Calculated properties

* substrate-free HfO<sub>2</sub> film with a thickness of 6 cation layers, cut parallel to the (100) plane of the polar Pca21 crystal, polar along c, each face carrying 1 NH<sub>3</sub> per 25 Å² surface cell: r2SCAN+rVV10 (remark: not checked against measurements; sensitive to the arrangement of H; the k-mesh can miss a band edge) electron affinity E<sub>ea</sub> of the termination with the higher vacuum energy, using the bulk conduction band edge 1.75 eV, E<sub>vac</sub> − E<sub>CBM</sub>(bulk) at the face with the lower vacuum level 0.53 eV
* Si–H bond-breaking reaction of SiH(GeH<sub>3</sub>)F–H, a cluster model for SiGe, with HF<sub>2</sub>⁻(aq), explicit solvation by 3 further H2O, 1 mol dm⁻³ etchant, by an associative mechanism: PBE0-D3(BJ)/SMD//B3LYP-D4 (remark: this method missed its lab check) ΔG‡ at 25 °C (maximum rise in G from the reactants or any prior minimum) 58.0 kJ mol⁻¹, log10 of the Eyring rate constant per bond (s⁻¹) at 25 °C and 1 M etchant 2.6
* CdTe (F-43m), tensile axis ∥ [100], all other σ<sub>ij</sub> = 0: r²SCAN ΔV/V<sub>0</sub> at 1% tensile strain 0.2 %, ΔV/V<sub>0</sub> at 2.5% tensile strain 0.5 %, ΔV/V<sub>0</sub> at 5% tensile strain 1.0 %, ΔV/V<sub>0</sub> at 7.5% tensile strain 1.5 %, ΔV/V<sub>0</sub> at 10% tensile strain 2.0 %, ΔV/V<sub>0</sub> at 12.5% tensile strain 2.6 %
* anatase O<sub>2</sub>Ti, nitrogen-nitrogen pair (N<sub>O</sub>–N<sub>O</sub>), ground-state structure at each charge state q: DD-r2SCAN (remark: its two charges lie on unlike sites or axes; not checked against measurements) (4+/2+) defect level above the top of the valence band 2.60 eV, pressure coefficient of ε(+4/+2) − E<sub>V</sub> -17 meV/GPa, d(E<sub>C</sub> − E<sub>T</sub>)/dp, +4/+2 level 15 meV/GPa
* underdense amorphous InGaZnO<sub>4</sub> of density 5.53 g/cm³, O atom (neighbours In at 2.11 Å (which has 6 O), In at 2.16 Å (6 O), In at 2.17 Å (6 O), In at 2.21 Å (6 O)), melt-quench model no. 6, without defects: r2SCAN ΔSCF (remark: not checked against measurements; a learned potential made the glass) O 1s core-level shift (CLS) from the mean O binding energy in the pristine film -0.15 eV
* short-circuited RuAl(110)/Hf<sub>0.5</sub>Zr<sub>0.5</sub>O<sub>2</sub>(001)/RuAl(110) capacitor with a ferroelectric Pca2_1 film, 8 cation planes thick, ordered alloy, CsCl-type RuAl strained to fit the film, abrupt single-domain model, polarization counted from cubic fluorite, polarized from bottom to top, with one O moved from the film's outermost layer into the electrode at the bottom interface, one per 79 Å², neutral cell: RPBE on r2SCAN+rVV10 geometries (remark: not checked against measurements; an unfinished lab check has two electrodes in the wrong order) reaction energy for oxygen transfer from the film into the electrode 2.50 eV
* clean Pt(111), one impact of a neutral 4 eV Xe atom, incidence angle 45° from the surface normal, impact parameters 0.44 and 1.89 Å to two top-layer Pt atoms, slab at 0 K, depth measured from the topmost host atom, positive inward: r2SCAN molecular dynamics (remark: one trajectory, not a mean) kinetic energy of the substrate at t = 167.4 fs 0.55 eV, kinetic energy of the substrate at t = 173.4 fs 0.60 eV, kinetic energy of the substrate at t = 245.4 fs 0.45 eV, kinetic energy of the substrate at t = 281.4 fs 0.45 eV, kinetic energy of the substrate at t = 317.4 fs 0.59 eV, kinetic energy of the substrate at t = 389.4 fs 0.77 eV
* 4H-SiC (P63mc), Ga on Si's site, on the hexagonal site of Si, net spin 1 μB at charge 0 and 0 μB at charge -1: HISS (remark: this method missed its lab check) (0/-) defect level above the top of the valence band 0.37 eV, (0/-) defect level below the bottom of the conduction band 3.31 eV; vs measured: SiC (4H, P63mc): defect level above the valence band = 290 meV (for Ga, shallow acceptor), defect level above the valence band = 267 meV (single crystal, for Ga, acceptor, cubic and hexagonal sites alike, photoluminescence)
* Si, carbon-tin pair (C<sub>i</sub>–Sn<sub>Si</sub>), charge +1, Cs symmetry, local vibrational mode: the 2nd highest of 2: PBEsol at r2SCAN's lattice harmonic frequency calculated in the 64-atom host supercell with one k-point 780 cm-1
* defect complex V_O + 2 F near the heterointerface of an amorphous Al<sub>2</sub>O<sub>3</sub> film on amorphous InGaZnO<sub>4</sub>, 6.4 Å from interface 1 on the amorphous InGaZnO<sub>4</sub> side: HISS (remark: one site in one model; shallow levels aren't counted) charge state stable throughout the band gap of amorphous InGaZnO<sub>4</sub> 0.00 e
* GaAs (F-43m), Tl on Ga's site at the extrinsic stacking fault on (111), charge 0, relative to its site in the bulk: PBEsol on rescaled r2SCAN geometries (VASP) (remark: not checked against measurements) site energy at 1.2 Å from the fault center toward the anion face (cubic stacking) 0.004 eV, site energy at 2.0 Å from the fault center toward the cation face (hexagonal stacking) -0.028 eV
* substitutional Lu on the Al site at the 180° domain wall lying in the (11-20) plane of wurtzite AlN, armchair inversion domain boundary, defect charge state 0, one defect per 107 Å² of wall area, wall kept planar as it moves: LDA on r2SCAN+rVV10 geometries (remark: not checked against measurements) energy barrier for the domain wall to step through the defect in the easier direction 1.762 eV, ΔE‡ of the domain-wall step through the defect, harder direction 1.762 eV, E<sub>a</sub> for domain-wall motion past the defect (overall, easy direction) 2.015 eV, maximum cumulative energy rise as the domain wall passes the defect, harder direction 2.015 eV, activation energy for motion of an equal area of pristine domain wall 1.946 eV